Simulation summary

formula; system; theory; Zr-site substitutional solution enthalpy of Lu [eV]; solution energy of Lu on the Zr site at saturation [eV]; Lu_Zr defect relaxation volume ΔV_rel [Å^3]; solute–vacancy binding energy of Lu substituting for Zr [eV]
α-ZrSi; single lutetium impurity atom; r2SCAN meta-GGA; -1.54; 0.14; 3.3; 0.03